Computed values

LDA gives rock salt Al0.67Sc0.33N with P on 8.33% of the anion sites (zero pressure, one Al₃₂Sc₁₆P₄N₄₄ SQS) (remark: the same calculation in r2SCAN+rVV10 missed its lab check) an energy relative to the wurtzite phase of 115.8 meV per formula unit.